Calculated properties

## clean GaAs(110), reaction PH3(g) → PH2* + H* (dissociative adsorption; PH2 goes to the Ga atom and H to the Bi atom) at two bonded surface atoms (bare Ga and bare Bi), 1.35 nm² cell
r2SCAN+rVV10 results
remark: not checked against measurements
precursor-state adsorption energy before reaction (negative = bound): -0.81 eV
reaction energy from separated reactants to product: 0.09 eV